Calculated properties

Ti2FeNiRh2Al2 (P-4m2) was studied in r2SCAN+SOC, where its orbital moment of Fe for c-axis magnetisation equals 0.015 μB and its orbital moment μ_L of Fe for spins parallel to the a axis equals 0.018 μB.
Mn3PdO8 (R-3m) was studied in r2SCAN+U+rVV10, where its one-dimensional rms displacement of Mn atoms at 298 K equals 0.067 angstrom, its one-dimensional rms displacement of Pd atoms at 298 K equals 0.063 angstrom and its one-dimensional rms displacement of O atoms at 298 K equals 0.076 angstrom.
Within r2SCAN with HSE06 band edges, germanium on the magnesium site (Ge_Mg) in Sr2MgGe2O7 (P-421m) (in the growth that favours it most) (remark: further charges may be stable) is found to have a ΔE_f(q = +2) with the Fermi energy at the VBM of -6.50 eV, a ΔE_f(q = +1) with the Fermi energy at the VBM of -2.14 eV and a ΔE_f(q = 0) with the Fermi energy at the VBM of 1.42 eV.
Mg6MnVO8 (P4/mmm) was studied in r2SCAN+SOC, where its Mn orbital magnetic moment (spin quantization axis along [110]) equals 0.003 μB and its orbital moment of Mn for c-axis magnetisation equals 0.004 μB.
Electron carriers in Zn2TiO4 (dizinc titanate) (Fd-3m) was studied in HSE06+SOC, where its 600 K Seebeck coefficient when doped to 1e+18 carriers per cubic centimeter equals -851 μV K⁻¹, its 600 K Seebeck coefficient when doped to 1e+19 carriers per cubic centimeter equals -653 μV K⁻¹, its 600 K Seebeck coefficient when doped to 1e+20 carriers per cubic centimeter equals -454 μV K⁻¹ and its 600 K Seebeck coefficient when doped to 1e+21 carriers per cubic centimeter equals -257 μV K⁻¹.
Aluminum incorporated on the indium sublattice (Al_In) in corundum-type indium sesquioxide (R-3c) (in the growth that favours it most) was studied in r2SCAN with HSE06 band edges, where its ΔE_f(q = +1) with the Fermi energy at the VBM equals 0.07 eV and its ΔE_f(q = 0) with the Fermi energy at the VBM equals 0.93 eV.
TiV2Ni (P4mm) was studied in r2SCAN+SOC, where its MCA constant equals -0.015 MJ/m³ and its magnetocrystalline anisotropy energy equals -0.0051 meV per magnetic atom.
Within r²SCAN, the 197Au Mössbauer spectrum of CaAuAl3 (I4mm) is found to have a quadrupole splitting (QS) at the Au site of -1.59 mm/s, an electric field gradient V_zz at Au of -15.0 ×10²¹ V/m² and an EFG asymmetry parameter η at the Au site of 0.00.
La4FeGe (P-1) was studied in r²SCAN, where its D(E_F) equals 0.81 per eV per atom and its bare Sommerfeld coefficient equals 11.40 mJ/(mol K²).
TiRhIrGe (I-4m2) was studied in r²SCAN, where its electric field gradient V_zz at Rh equals -0.92 ×10²¹ V/m².
CrSeI (Cmcm) was studied in r2SCAN+SOC, where its MCA constant equals 0.26 MJ/m³, its magnetocrystalline anisotropy energy equals 0.14 meV per magnetic atom, its magnetic anisotropy field H_K equals 1.6 T, its κ (magnetic hardness) equals 1.43 and its upper limit of the energy product equals 31 kJ/m³.
Na2TiF6 (sodium fluorotitanate) (P321) was studied in r²SCAN, where its one-dimensional rms displacement of Na atoms at 298 K equals 0.135 angstrom, its one-dimensional rms displacement of Ti atoms at 298 K equals 0.116 angstrom and its one-dimensional rms displacement of F atoms at 298 K equals 0.152 angstrom.
Ni on Si's site in zinc-blende GeSi (F-43m) was studied in HSE06 (remark: further charges may be stable), where its ZPL of the conduction-band-to-defect transition (initial charge state 0) equals 0.64 eV, its lattice relaxation energy for electron capture by the 0 charge state equals 0.18 eV, its average phonon energy ⟨ħω⟩ for electron trapping at a defect of charge 0 equals 28 meV, its emission peak energy for radiative electron capture in charge state 0 equals 0.46 eV and its 300 K emission peak width (FWHM) for capture of a CBM electron by the 0 charge state equals 0.24 eV.
Within r²SCAN, K3Y(BO3)2 (Pnnm) (at 300 K) is found to have a κ_L,a of 0.97 W/(m·K) and a lattice thermal conductivity along the c axis of 1.3 W/(m·K).
Within r2SCAN with HSE06 band edges, a niobium-site vacancy (V_Nb) in Ca3Al3NbSi2O14 (P321) (in the growth that favours it most) is found to have a ΔE_f(q = +3) with the Fermi energy at the VBM of 3.86 eV, a ΔE_f(q = +2) with the Fermi energy at the VBM of 4.52 eV, a ΔE_f(q = +1) with the Fermi energy at the VBM of 6.17 eV, a ΔE_f(q = 0) with the Fermi energy at the VBM of 7.23 eV, a ΔE_f(q = -1) with the Fermi energy at the VBM of 9.12 eV and a ΔE_f(q = -2) with the Fermi energy at the VBM of 11.83 eV.
Within r2SCAN+SOC, Nb2CrB2 (P4/mbm) is found to have a MCA constant of -0.21 MJ/m³ and a magnetocrystalline anisotropy energy of -0.073 meV per magnetic atom.
RhPd4Pt3 (Pmm2) was studied in r2SCAN+SOC, where its Rh orbital moment for magnetization along the b axis equals 0.089 μB and its orbital moment μ_L of Rh for spins parallel to the a axis equals 0.060 μB.
Barium on the strontium site (Ba_Sr) in Ba2SrWO6 (C2/m) (in the growth that favours it most) was studied in r2SCAN with HSE06 band edges (remark: further charges may be stable), where its ΔE_f(q = +1) with the Fermi energy at the VBM equals -0.53 eV and its ΔE_f(q = 0) with the Fermi energy at the VBM equals 0.53 eV.
BaCaPt2As2 (P-3m1) was studied in r²SCAN, where its VLT (10 nm film) equals 54 %.
VInSn4 (P4/mcc) was studied in r²SCAN (remark: The state that began with all its spins parallel has lost its moments, and lies 100 meV per spin above this order in r2SCAN, which is far less than parallel spins do in the model. So its spins don't follow the model, and none of these values can be relied on), where its T_N equals 740 K.
Within r2SCAN+rVV10, monolayer α-In2Se3 (octahedral In down) on IrTe2 is found to have an unrelaxed work of adhesion of 0.362 J m⁻², an interfacial separation d_int of 3.106 angstrom and a ΔE_vac on adding the sheet of -0.891 eV.
Ca4SnTe5 (I4/mmm) was studied in r2SCAN+rVV10 shifted to the HSE06 gap, where its index of refraction at 589 nm equals 2.27.
The 197Au Mössbauer spectrum of AgAu2Sn8 (C2/m) was studied in r²SCAN, where its quadrupole splitting (QS) at the Au site equals -0.89 mm/s, its electric field gradient V_zz at Au equals -7.54 ×10²¹ V/m² and its EFG asymmetry parameter η at the Au site equals 0.86.
Within r²SCAN, CrMnRuSi (I-4m2) is found to have a magnitude of the Mn quadrupole coupling constant of 19.9 MHz, a frequency of the uppermost Mn NQR line of 5.98 MHz, an electric field gradient V_zz at Ru of -2.45 ×10²¹ V/m², an EFG asymmetry parameter η at the Ru site of 0.00, a magnitude of the Ru quadrupole coupling constant of 27.2 MHz and a frequency of the uppermost Ru NQR line of 8.16 MHz.
Zr2PtBe2 (P4/mbm) was studied in r²SCAN, where its electric field gradient V_zz at Pt equals 43.1 ×10²¹ V/m² and its EFG asymmetry parameter η at the Pt site equals 0.00.
Positive charge carriers (holes) in BaMg5Sb4 (P-3m1) was studied in HSE06+SOC, where its maximum power factor divided by relaxation time at 600 K equals 10 ×10¹⁰ W/(m K² s) and its maximum power factor divided by relaxation time at 900 K equals 18 ×10¹⁰ W/(m K² s).
Within r2SCAN+rVV10 with HSE06 band edges, the orthorhombic NiSi(001)/trigonal CaMg2Bi2(10-11) interface (remark: this method failed a lab check: a barrier's change between two metals on one substrate) is found to have a φ_Bp of -0.08 eV.
Within r²SCAN, Hf(CN2)2 (hafnium carbodiimide) (Pbcn) (at 300 K) is found to have a lattice thermal conductivity along the a axis within a single 100 nm grain of 3.0 W/(m·K), a grain-interior phonon thermal conductivity parallel to b at 100 nm grain size of 1.5 W/(m·K) and a c-axis κ_ph within one 100 nm crystallite of 1.7 W/(m·K).
Bi8AuAsCl9 (P21/c) was studied in r2SCAN+rVV10, where its electric field gradient V_zz at Au equals -25.0 ×10²¹ V/m², its EFG asymmetry parameter η at the Au site equals 0.03, its magnitude of the Au quadrupole coupling constant equals 331 MHz and its frequency of the uppermost Au NQR line equals 165 MHz.
Within r²SCAN, Y3Fe2CoNi6 (R-3m) is found to have a ρλ figure of merit along the worst transport axis of 28.3 ×10⁻¹⁶ Ω m² and a spin polarization P of the electric current of 58 %.
The 197Au Mössbauer spectrum of La2AuO2 (I4/mmm) was studied in r²SCAN, where its quadrupole splitting (QS) at the Au site equals 3.56 mm/s, its electric field gradient V_zz at Au equals 33.5 ×10²¹ V/m² and its EFG asymmetry parameter η at the Au site equals 0.00.
Within r2SCAN with HSE06 band edges, a germanium interstitial (Ge_i) in ilmenite-type magnesium metagermanate (R-3) (in the growth that favours it most) (remark: further charges may be stable) is found to have an E_form (E_F at midgap) of 3.79 eV.